Calculated properties

We ran r2SCAN on an Nb atom dissolved interstitially in amorphous W$_{64}$B$_{20}$N$_{16}$ (largest-void insertion with ionic relaxation, mean of the per-site values) (remark: a learned potential made the glass) and found that its net Bader charge on Nb at the saddle point of the lowest-barrier jump is 1.10 e, its Bader volume of Nb at the transition state of the easiest hop is 13.2 Å^3, its magnetic moment of Nb at the easiest hop's saddle is 0 μB and its nearest-neighbor distance of Nb at the saddle point of the lowest-barrier hop is 2.13 Å. We ran r2SCAN on substitutional Nb on the Ti site in amorphous Ti$_{42}$Si$_{8}$N$_{50}$ (mean of the per-site values) (remark: a learned potential made the glass) and found that its Bader charge on the Nb atom is 1.70 e, its Bader volume of Nb is 12.6 Å^3, its Nb magmom is 0 μB and its nearest-neighbour distance from Nb is 2.06 Å.